Q: What does r²SCAN+rVV10 give for the reaction Ge2H6(g) → GeH3* + GeH3* (dissociative adsorption; the two halves go to facing atoms of two dimer rows) at whichever two nearby dimer atoms give the lowest path (bare Si and bare Si) on clean Si(001)-(2×1) modelled with a four-dimer supercell (slab model with a 1.18 nm² lateral cell) (remark: a state with two lone dangling bonds may have a lower, spin-polarized form; its electronic state is in doubt)?
A: The zero-point correction to ΔE_rxn, from the separated reactants to the product is 0.05 eV.